compound	symmetry	system	functional	remark	result	experiment
TiSnTaSe6	No. 156	-	HSEsol	-	near-Fermi-level density of states (DOS, window half-width ≈ 0.4 eV) 0.230 states/eV per atom	-
Hf4VN4	I4/m	(110) surface, 19.5 Å film	r2SCAN	-	surface energy 2.9 J/m2	-
Hf2Zr3Sb3	No. 193	neutral Zr-site vacancy (V_Zr), 32-atom cell, chemical potentials of the pure elements	SevenNet-l3i5 (machine-learned potential)	-	defect formation energy 1.2 eV	-
Na2AcYS4	No. 10	neutral Ac-site vacancy (V_Ac), 32-atom cell, chemical potentials of the pure elements	PBEsol	-	defect formation energy 9.5 eV	-
Ti5Si3O	No. 193	neutral Si-site vacancy (V_Si), 36-atom cell, chemical potentials of the pure elements	MACE-MPA-0 (machine-learned potential)	-	defect formation energy 3.1 eV	-
Sc3SnO	No. 12	-	r2SCAN	-	near-Fermi-level density of states (DOS, window half-width ≈ 0.4 eV) 0.758 states/eV per atom	-
wolframite-type MgWO4	P2/c	-	PBE0	-	calculated maximum gap around the Fermi energy 5.730 eV; calculated energy gap between occupied and unoccupied states 5.730 eV	band gap = 4.06 eV (wolframite, direct, optical absorption)
Zr2Ta2Rh	No. 139	(110)-oriented surface, d_slab = 9.4 Å	r2SCAN+D3(BJ)+SOC	-	work function 4.2 eV	-
lutetium niobate	No. 12	-	r2SCAN	-	average volume per atom 15 Å³ per atom	-
Sc8Si3Te4Se	No. 166	neutral Te-site vacancy (V_Te) (site 1 of 2), 32-atom simulation cell	PBEsol	-	near-Fermi-level density of states (DOS, window half-width ≈ 0.4 eV) 0.415 states/eV per atom	-
CdIn7P4As3Sb	No. 1	near configuration	LDA	-	calculated energy gap between occupied and unoccupied states 0.000 eV	-
CdHgZn6TeSe7	No. 8	-	r2SCAN	-	average nearest-neighbor distance around Te (CN = 4) 2.606 Å; average nearest-neighbor distance around Se (CN = 4) 2.526 Å	-
Ti3Pt5	No. 123	-	r2SCAN	-	unit-cell edge length a 3.317 Å; lattice constant c 11.36 Å; mass density 14.87 g/cc; average nearest-neighbor distance 2.661 Å; minimum interatomic distance 2.607 Å	-
Mo2VSnS8	No. 44	-	LDA	doubtful: it includes the strain energy of another functional's geometry	formation energy per atom -0.7 eV per atom	-
Pd2CuSn	No. 123	neutral Sn-on-Pd antisite defect (Sn_Pd), 32-atom cell, chemical potentials of the pure elements	optB88-vdW	doubtful: it includes the strain energy of another functional's geometry	defect formation energy 2.7 eV	-
TaTi3C4	No. 65	neutral C-site vacancy (V_C) (next to 1 Ta and 5 Ti), 48-atom simulation cell	HSE06	-	near-Fermi-level density of states (DOS, window half-width ≈ 0.4 eV) 0.175 states/eV per atom	-
Au4Ag3Al	No. 123	(110)-oriented surface, d_slab = 8.4 Å	r2SCAN	-	surface energy 1.0 J/m2	-
CsLiI2	P4/nmm	(001) surface, 10.5 Å film	MACE-MPA-0 (machine-learned potential)	-	surface energy 0.1 J/m2	-
MgLaCoAl2	No. 123	-	PBEsol	-	near-Fermi-level density of states (DOS, window half-width ≈ 0.4 eV) 0.410 states/eV per atom	-
Au12Ge	Im-3	(001) surface, 3.8 Å film	r2SCAN	-	surface energy 0.9 J/m2	-
Ca2Pt4NiGe3	No. 115	neutral Ca-site vacancy (V_Ca), 30-atom simulation cell	r2SCAN	-	near-Fermi-level density of states (DOS, window half-width ≈ 0.4 eV) 0.617 states/eV per atom	-
Ca3W2N6	No. 139	(101)-oriented surface, d_slab = 11.4 Å	r2SCAN+SOC	-	electron affinity 3.3 eV	-
CuGaAl	No. 129	(100)-oriented surface, d_slab = 10.2 Å	BEEF-vdW	doubtful: it includes the strain energy of another functional's geometry	surface energy 1.0 J/m2	-
CoPt8	No. 139	(100)-oriented surface, d_slab = 8.2 Å	r2SCAN	-	magnetic moment per atom 0.6 Bohr magnetons per atom	-